Q: What does r2SCAN meta-GGA give for cobalt monosilicide [P2_13] (B20 structure, [111] uniaxial tensile loading, lateral stresses relaxed to zero) (remark: not checked against measurements)?
A: The engineering tensile strain at the peak stress is 25 %.